{"compound": "Li2SrO2", "space_group": "Pnma", "system": "gap: HSE06", "method": "the Bethe-Salpeter equation (on r²SCAN's bands)", "binding energy of the lowest singlet exciton by the Bethe-Salpeter equation [eV]": 0.653, "height of the first bright exciton above the lowest singlet [meV]": 299, "separation of the lowest singlet from the first that isn't dark [meV]": 299, "total oscillator strength of the first bright exciton [per nm³]": 0.20, "best-polarised oscillator strength of the first bright exciton [per nm³]": 0.6, "height of the lowest singlet exciton above the lowest triplet [meV]": 28.6}
{"compound": "NaScO₂", "space_group": "P6₃/mmc", "method": "the Bethe-Salpeter equation (on r²SCAN's bands)", "binding energy of the lowest singlet exciton by the Bethe-Salpeter equation [eV]": 1.160, "height of the first bright exciton above the lowest singlet [meV]": 61, "separation of the lowest singlet from the first that isn't dark [meV]": 61, "total oscillator strength of the first bright exciton [per nm³]": 1.42, "best-polarised oscillator strength of the first bright exciton [per nm³]": 2.1, "height of the lowest singlet exciton above the lowest triplet [meV]": 172.3}